DFT results

Calculations on GaAl₂ScN₄ [Pmm2, No. 25] (on the lattice of YAl2GaN4) with PBEsol yield a total (electronic + ionic) dielectric constant of 11.2.